{"compound": "gas-phase dissociative ionization e⁻ + Ga(OMe)2 → Ga(OMe)⁺ + OCH3 + 2 e⁻", "method": "ωB97M-V//ωB97X-D3(BJ)", "remark": "not checked against measurements; unsure, as CCSD(T) disagrees", "thermochemical onset at 0 K [eV]": 10.30}
{"compound": "amorphous TiO2 with 4.1×10¹⁴ OH/cm²", "system": "reaction O-H* + Hf(NMe2)4 → O-Hf(NMe2)3* + HNMe2 (Hf(NMe2)4 = tetrakis(dimethylamido)hafnium), 1.46 nm² supercell", "method": "r2SCAN+rVV10", "remark": "this method missed its lab check on barriers; one patch of a glass that a learned potential made", "activation barrier from the adsorbed state [eV]": 0.32, "apparent activation energy relative to the separated reactants [eV]": -2.19}
{"compound": "gaseous BCl(NMe2)2", "system": "name: chlorobis(dimethylamino)borane", "method": "ωB97M-V without VV10//ωB97X-D3(BJ)", "remark": "not checked against measurements", "mean electronic polarisability at zero frequency [Å3]": 14.6}
{"compound": "solid Sn3(Me)6S3", "system": "molecular solid crystallizing in P21/c, primitive cell containing 8 formula units", "method": "rev-vdW-DF2", "average Sn–S bond length [Å]": 2.451, "average Sn–C bond length [Å]": 2.159, "shortest intermolecular sulfur–hydrogen contact distance [Å]": 2.71, "min. intermol. S-S dist. [Å]": 3.43, "shortest intermolecular sulfur–carbon contact distance [Å]": 3.46, "shortest intermolecular tin–sulfur contact distance [Å]": 3.53}
{"compound": "Mn impurity at the Sigma 11 (113) symmetric tilt boundary about [1-10] in fcc Ir", "system": "area per solute atom of 0.86 nm²", "method": "RPBE", "remark": "only its sign in r2SCAN was checked against measurements", "solute-induced change in the work of separation per solute atom in the Rice-Wang model, lowest-energy site on either fracture surface (negative = embrittling) [eV]": -0.19}
{"compound": "free-standing (110) slab of polar orthorhombic (Pca21) HfO2 with 8 cation layers", "system": "c as polar axis, both surfaces N-substituted, each with 1 × 2 N replacing 1 × 3 O per 36 Å²", "method": "r2SCAN+rVV10", "remark": "not checked against measurements", "polar displacement at the film centre normalised to bulk, projected on the bulk polarisation direction [%]": 91, "magnitude of the in-plane relative cation–anion displacement in the middle of the slab [Å]": 0.262, "magnitude of the out-of-plane cation–anion polar displacement at the film center [Å]": 0.000}
{"compound": "gas-phase dissociative ionization e⁻ + GaMe(NH3) → Ga(NH3)⁺ + CH3 + 2 e⁻", "method": "CCSD(T)//ωB97X-D3(BJ)", "remark": "not checked against measurements", "thermochemical onset at 0 K [eV]": 7.61}
{"compound": "gaseous PhCF3⁺", "system": "doublet, cation of: trifluoromethylbenzene", "method": "ωB97X-D3(BJ)", "Hirshfeld partial charge on each fluorine atom [e]": -0.06, "Hirshfeld charge of the least positive C atom among those carrying no H [e]": 0.01, "highest Hirshfeld atomic charge of any C without C–H bonds [e]": 0.25, "min. signed Hirshfeld charge on one CH unit [e]": 0.14, "maximum Hirshfeld partial charge among the CH groups [e]": 0.24, "Hirshfeld ρ_s per F atom": 0.00}
{"compound": "InGaZnO4 in the amorphous state", "system": "O atom (bonded to 1 In, 1 Ga and 2 Zn; 3.30 Å from the defect) at an O vacancy (charge +2; the missing O was bonded to 3 In and 1 Ga; nearest metals In at 2.2 Å, Ga at 2.4 Å, In at 2.4 Å, In at 2.6 Å and Ga at 3.4 Å)", "method": "HSE06 on r2SCAN geometries", "remark": "such values missed their lab check; a learned potential made the glass", "¹⁷O quadrupolar coupling constant C_Q [MHz]": -3.55}
{"compound": "diamond (C)", "system": "substitutional Sr", "method": "HSE06", "remark": "this charge state isn't settled", "nearest-neighbour distance d_NN of Sr (neighbour: C), charge -1 [Å]": 1.96, "distance of the Sr atom from the lattice site, charge -1 [Å]": 0.30, "nearest-neighbour distance d_NN of Sr (neighbour: C), charge -2 [Å]": 2.01, "distance of the Sr atom from the lattice site, charge -2 [Å]": 0.09}
{"compound": "gas-phase reaction RuCp2 + SiH(OSiH3)3 → RuHCp + Si(OSiH3)3(cyclo[CHCHCHCHCH])", "system": "second reactant: a molecular model of a hydride; surface modeled: silica", "method": "ωB97M-V//ωB97X-D3(BJ)", "remark": "not checked against measurements", "singlet TS enthalpy at 298 K with respect to the isolated reactants (step 1 of 2) [kJ/mol]": 134.5}
{"compound": "the reaction cyclo[CCHCHCHCH]* → CHCHCHCHC* on N/Ti-terminated TiN(100)", "method": "optB88-vdW//rev-vdW-DF2", "remark": "not checked against measurements", "Δ_rE for separately adsorbed species [eV]": 1.49}
{"compound": "gaseous TiCl3(NHMe)", "system": "name: trichloro(methylamido)titanium", "method": "PBE0-D3(BJ)//ωB97X-D3(BJ)", "remark": "not checked against measurements; the ion is at best metastable", "IE_ad [eV]": 9.04}
{"compound": "the Σ11 (441)/(-2-25)[1-10] asymmetric tilt grain boundary in bcc W", "method": "r²SCAN", "remark": "not checked against measurements", "work of separation from the relaxed surface energies of the pristine crystal [J/m2]": 4.84, "ideal work of cleavage of the bulk crystal on the GB planes [J/m2]": 7.69}
{"compound": "4H-SiC:Al (P63mc, [Al] = 3.0×10²¹ cm⁻³, 6.25% of Si sites)", "system": "periodic supercell, dopant charge state q = 0, h site next to 4 C, undoped r2SCAN cell parameters, site point group 3m, SOC not included", "method": "HSE06 on r2SCAN geometries", "remark": "not checked against measurements; another form is close in energy, and other methods may prefer it", "cell volume times rms matrix element of the dopant potential between valence states separated by 1.18 Å⁻¹ and lying 0.60 eV from the band edge [eV Å³]": 78}
{"compound": "CCHCHCHCHC* dissociation to 2 CHCHC* on the Si termination of Mo3Si(110)", "method": "rev-vdW-DF2", "remark": "this method missed its lab check", "forward barrier E_a,fwd, referenced to the adsorbed reactant [eV]": 1.14}
{"compound": "vacancy-compensated Sr-doped Pca2₁ HfO2, Sr on 3.12% of cation sites and vacancies on 1.56% of O sites", "system": "(111)-oriented film at +3% epitaxial strain, biaxial, one Hf31SrO63 special quasirandom structure, uniform switching in which polar layers become spacers and vice versa", "method": "r²SCAN", "remark": "the same calculation in r2SCAN+rVV10 missed its lab check; real films switch at far lower fields", "intrinsic coercive field from the maximum slope of the switching path, forward [MV/cm]": 7.6, "intrinsic coercive field from the maximum slope of the switching path, backward [MV/cm]": 6.9}
{"compound": "atomic H adsorbed on Ru(0001) precovered with 1.9 PhEt per nm²", "system": "1.59 nm² cell, PhEt: ethylbenzene", "method": "optB88-vdW//rev-vdW-DF2", "remark": "the same calculation in rev-vdW-DF2 missed its lab check on clean surfaces; the clean surface's cell may differ in width", "adsorption energy relative to that on the clean surface (positive = destabilized) [eV]": 0.03}
{"compound": "an isolated pair of neutral Be and Xe atoms", "system": "lowest electronic state found, head-on collision, by centre-of-mass energy", "method": "scalar-relativistic PBE0", "remark": "not checked against measurements", "classical turning point at 1 eV [Å]": 2.382, "classical turning point at 3 eV [Å]": 1.932, "classical turning point at 10 eV [Å]": 1.524, "classical turning point at 30 eV [Å]": 1.202, "classical turning point at 100 eV [Å]": 0.857, "classical turning point at 300 eV [Å]": 0.605}
{"compound": "cyclo[CH(SiCl3)CHCHCHCH] on the (111) face of C54 TiSi2, Si-terminated", "method": "detailed balance with unit sticking on r2SCAN+rVV10//rev-vdW-DF2", "remark": "the same calculation in rev-vdW-DF2 missed its lab check on binding energies", "log10 k_des(200 °C) in s⁻¹": 11.1, "log10 k_des(300 °C) in s⁻¹": 12.4, "log10 k_des(400 °C) in s⁻¹": 13.4}
{"compound": "neutral B atom interacting with a neutral P atom in vacuum", "system": "ΔE = E_pair − ΣE_atom, lowest electronic state identified", "method": "scalar-relativistic Hartree-Fock", "remark": "not checked against measurements", "interatomic potential energy U(r) at r = 0.3 Å [eV]": 842.5, "interatomic potential energy U(r) at r = 0.35 Å [eV]": 591.3, "interatomic potential energy U(r) at r = 0.4 Å [eV]": 422.6, "interatomic potential energy U(r) at r = 0.45 Å [eV]": 307.9, "interatomic potential energy U(r) at r = 0.5 Å [eV]": 228.9, "interatomic potential energy U(r) at r = 0.6 Å [eV]": 134.5}
{"compound": "Hf-doped wurtzite Zn0.67Mg0.33O with Hf on 2.08% of cation sites and charge-compensating vacancies on 2.08% of cation sites", "system": "zero stress, one Zn30Mg16HfO48 special quasirandom structure (SQS)", "method": "GGA-PBEsol", "remark": "the same calculation in r2SCAN+rVV10 missed its lab check", "high-frequency dielectric constant perpendicular to the c axis": 4.06, "ε∞ (E ∥ c)": 4.16}
{"compound": "polar orthorhombic (Pca21) Hf0.5Zr0.5O2 with Y on 3.12% of the cation sites, Sc on 3.12% of the cation sites and compensating vacancies on 1.56% of the O sites", "system": "stress-free, one quasi-random Hf15Zr15YScO63 cell, single domain, axis 1 the long one and 3 along the polarization as counted from fluorite", "method": "r2SCAN+rVV10", "clamped-ion piezoelectric coefficient e33 [C m⁻²]": 0.60, "ionic contribution to the piezoelectric coefficient e33 [C m⁻²]": -1.95, "elastic stiffness coefficient C33, clamped-ion contribution [GPa]": 432}
{"compound": "formation of the Rh(OH)⁺/Cl⁻ ion pair in electron collisions with free RhCl(OH) molecules", "method": "r2SCAN-D4//ωB97X-D3(BJ)", "remark": "not checked against measurements; a ground state's spin is unsure", "thermochemical onset at 0 K [eV]": 8.38}